DFT results

Formula  Space group  Functional  Lowest optical phonon at the zone centre (negative if imaginary) [cm⁻¹]
Ca3BN3  P4/mmm  SevenNet-l3i5 (machine-learned potential)  99.46